{"compound": "orthorhombic perovskite sodium iron trifluoride", "method": "r2SCAN+U", "cv at 298 K [J g⁻¹ K⁻¹]": 0.811}
{"compound": "SrCu2(TeO3)2Cl2", "space_group": "P2_1, #4", "method": "DFT (r2SCAN)", "cv at 298 K [J g⁻¹ K⁻¹]": 0.418}
{"compound": "Sr7Sn(BO3)6", "space_group": "R-3", "method": "DFT (r2SCAN)", "cv at 298 K [J g⁻¹ K⁻¹]": 0.503}
{"compound": "Na2BeF4 (disodium tetrafluoroberyllate)", "space_group": "P2_1/c, #14", "method": "DFT (r2SCAN)", "cv at 298 K [J g⁻¹ K⁻¹]": 1.06}
{"compound": "Sr(NO3)2 (strontium dinitrate)", "space_group": "Pa-3, #205", "method": "DFT (r2SCAN)", "cv at 298 K [J g⁻¹ K⁻¹]": 0.667}
{"compound": "CaAu2O4", "space_group": "I4_1/a, #88", "method": "DFT (r2SCAN)", "cv at 298 K [J g⁻¹ K⁻¹]": 0.273}
{"compound": "MnGa2Se4 (manganese selenogallate)", "space_group": "I-4, #82", "method": "DFT (r2SCAN)", "cv at 298 K [J g⁻¹ K⁻¹]": 0.323}
{"compound": "Li4RuTcO6", "space_group": "C2, #5", "method": "DFT (r2SCAN)", "cv at 298 K [J g⁻¹ K⁻¹]": 0.696}
{"compound": "ordered Mg0.5Zn0.5F2", "space_group": "Pnc2, #30", "method": "DFT (r2SCAN)", "cv at 298 K [J g⁻¹ K⁻¹]": 0.754}
{"compound": "CuInZrSe3", "space_group": "Cmcm", "method": "DFT (r2SCAN)", "cv at 298 K [J g⁻¹ K⁻¹]": 0.285}
{"compound": "Ca2MgBiSb", "space_group": "Cmc21", "method": "r2SCAN+rVV10", "cv at 298 K [J g⁻¹ K⁻¹]": 0.274}
{"compound": "Ba2La2CoTe2O12", "space_group": "R-3, #148", "method": "r2SCAN+U", "cv at 298 K [J g⁻¹ K⁻¹]": 0.356}
{"compound": "MgBeSe2", "space_group": "I-42d, #122", "method": "DFT (r2SCAN)", "cv at 298 K [J g⁻¹ K⁻¹]": 0.451}
{"compound": "Mg4Te3S", "space_group": "Pmn21", "method": "r2SCAN+rVV10", "cv at 298 K [J g⁻¹ K⁻¹]": 0.360}
{"compound": "CaP6N12H4", "space_group": "Cmce, #64", "method": "DFT (r2SCAN)", "cv at 298 K [J g⁻¹ K⁻¹]": 0.721}
{"compound": "OsOCl2", "space_group": "Immm, #71", "method": "r2SCAN+rVV10", "cv at 298 K [J g⁻¹ K⁻¹]": 0.298}
{"compound": "LiPrO2", "space_group": "P2_1/c, #14", "method": "DFT (r2SCAN)", "cv at 298 K [J g⁻¹ K⁻¹]": 0.446}
{"compound": "Mg2Ga2Se4S", "space_group": "P-3m1", "method": "r2SCAN+rVV10", "cv at 298 K [J g⁻¹ K⁻¹]": 0.390}
{"compound": "CdInPS", "space_group": "R3m, #160", "method": "r2SCAN+rVV10", "cv at 298 K [J g⁻¹ K⁻¹]": 0.314}
{"compound": "NaLi2AsO4", "space_group": "Pmn2_1, #31", "method": "DFT (r2SCAN)", "cv at 298 K [J g⁻¹ K⁻¹]": 0.826}
{"compound": "GeO (germanous oxide)", "space_group": "Pca2_1, #29", "method": "r2SCAN+rVV10", "cv at 298 K [J g⁻¹ K⁻¹]": 0.459}
{"compound": "Cu(PF6)F", "space_group": "Imma, #74", "method": "DFT (r2SCAN)", "cv at 298 K [J g⁻¹ K⁻¹]": 0.720}
{"compound": "Na3Gd(CO3)3", "space_group": "Ama2, #40", "method": "DFT (r2SCAN)", "cv at 298 K [J g⁻¹ K⁻¹]": 0.650}
{"compound": "LaMo3(BO3)4", "space_group": "R32, #155", "method": "r2SCAN+U", "cv at 298 K [J g⁻¹ K⁻¹]": 0.479}